DFT results

With BEEF-vdW, we obtain for Sc2MoCr in P4mm a density of electronic states g(E) within roughly 0.4 eV on either side of the Fermi level of 1.044 states/eV per atom.

Calculations on Sc2MnGaC in C2/m with r2SCAN meta-GGA yield a density of electronic states g(E) within roughly 0.4 eV on either side of the Fermi level of 0.371 states/eV per atom.

With HSE06 hybrid DFT, we obtain for In substituting for Mo in γ-MoC in P-6m2 (1 in 18) a density of electronic states g(E) within roughly 0.4 eV on either side of the Fermi level of 0.194 states/eV per atom.

Calculations on a Co-for-Fe substitution (Co_Fe) (next to 4 Hf and 4 Zr) in tetragonal ordered Hf0.75Zr0.25Fe in P4/mmm, no. 123 (1-in-16 replacement) with DFT (PBEsol) yield a density of electronic states g(E) within roughly 0.4 eV on either side of the Fermi level of 0.629 states/eV per atom, a spin polarization around the Fermi energy of 12.66 % and a maximum spin magnetic moment on a single atom of 0.649 μ_B.

Calculations on V substituting for Ti in Sc3Ti2TaN6 in C2/m (1 in 6) with r2SCAN meta-GGA yield a density of electronic states g(E) within roughly 0.4 eV on either side of the Fermi level of 0.307 states/eV per atom, a spin polarization around the Fermi energy of 2.26 % and a total magnetic moment per cell of 1.839 μ_B.

With DFT-LDA, we obtain for a Li-for-Ir substitution (Li_Ir) in A15 IrCr3 (1-in-8 replacement) a density of electronic states g(E) within roughly 0.4 eV on either side of the Fermi level of 1.268 states/eV per atom.

Calculations on a neutral S-site vacancy (V_S) in rock-salt neptunium monosulfide (32-atom simulation cell) with PBEsol+D3(BJ)-ATM yield a density of electronic states g(E) within roughly 0.4 eV on either side of the Fermi level of 2.858 states/eV per atom, a spin polarization around the Fermi energy of 75.99 %, a total magnetic moment per cell of 61.81 μ_B and a maximum spin magnetic moment on a single atom of 3.334 μ_B.

Calculations on a neutral In-on-Au antisite (In_Au) (site 2 of 2) in orthorhombic In2Au4Pd in Cmmm, no. 65 (28-atom simulation cell) with r2SCAN meta-GGA yield a density of electronic states g(E) within roughly 0.4 eV on either side of the Fermi level of 0.352 states/eV per atom.

Calculations on cubic InPd3 in Pm-3m, no. 221 with BEEF-vdW yield a density of electronic states g(E) within roughly 0.4 eV on either side of the Fermi level of 0.743 states/eV per atom.

Calculations on a neutral N-on-C antisite (N_C) (site 1 of 2) in orthorhombic Zr5C4N in Immm, no. 71 (30-atom simulation cell) with DFT-LDA yield a density of electronic states g(E) within roughly 0.4 eV on either side of the Fermi level of 0.188 states/eV per atom.

Calculations on Zr substituting for Hf in Hf4Ir3Cu in I4/mmm (5% Zr) with DFT (PBEsol) yield a density of electronic states g(E) within roughly 0.4 eV on either side of the Fermi level of 0.608 states/eV per atom.

Calculations on a neutral B interstitial in NbFe2Pd9 in P4/mmm (48-atom cell) with SOGGA (remark: not the ground state) yield a density of electronic states g(E) within roughly 0.4 eV on either side of the Fermi level of 0.829 states/eV per atom, a spin polarization around the Fermi energy of -47.44 %, a total magnetic moment per cell of 34.29 μ_B and a maximum spin magnetic moment on a single atom of 3.352 μ_B.

Calculations on a neutral Ag-on-S antisite (next to 1 Ag and 3 Cr) in Ag2Cr3TaS8 in R-3m (28-atom cell) with r2SCAN meta-GGA yield a density of electronic states g(E) within roughly 0.4 eV on either side of the Fermi level of 0.185 states/eV per atom, a spin polarization around the Fermi energy of -35.13 %, a total magnetic moment per cell of 17 μ_B and a maximum spin magnetic moment on a single atom of 3.016 μ_B.

Calculations on Mo substituting for Fe (next to 8 Fe) in Mn7Fe9 in Pm-3m (1 in 18) with r2SCAN meta-GGA (remark: doubtful) yield a density of electronic states g(E) within roughly 0.4 eV on either side of the Fermi level of 1.007 states/eV per atom, a spin polarization around the Fermi energy of 37.02 %, a total magnetic moment per cell of 54.9 μ_B and a maximum spin magnetic moment on a single atom of 2.514 μ_B.

Calculations on orthorhombic Cu5Zn7Ca2Ge4 in Fmm2, no. 42 with HSE06 hybrid DFT yield a density of electronic states g(E) within roughly 0.4 eV on either side of the Fermi level of 0.241 states/eV per atom and an excess enthalpy over a mechanical mixture of P4/mmm CaCu6Ge2 and P4/mmm CaZn6Ge2 of -37.99 meV/atom.

Calculations on a neutral Al-site vacancy (V_Al) in monoclinic AlZn7 in C2/m, no. 12 (32-atom simulation cell) with r2SCAN+D3(BJ) yield a density of electronic states g(E) within roughly 0.4 eV on either side of the Fermi level of 0.292 states/eV per atom.